Calculated properties

crystal	symmetry	case	experiment	theory	remark	result
GaO3Sc	Cmcm, #63	on the lattice of GaAlO3	-	HSE	-	computed minimum direct band gap 5.265 eV
L12 FePd3	-	spins alternating (110) planes	FePd3 (Cu3Au type, Pm-3m): saturation moment per atom 1.09 μB (0 K, ordered state)	r²SCAN	-	net magnetic moment μ 0.00 μB/atom
YRu2GeSi	I4mm	-	-	RPA@r2SCAN	doubtful: it includes the strain energy of another functional's geometry	formation energy per atom -0.78 eV per atom
Br2Cl4HOs	C2/m, #12	-3% biaxial strain in the (100) plane	-	rev-vdW-DF2	-	largest on-site spin moment 1.822 μ_B; strain energy Es 5.931 meV atom⁻¹; average in-plane stress (σxx + σyy)/2 (tensile > 0) -1.273 GPa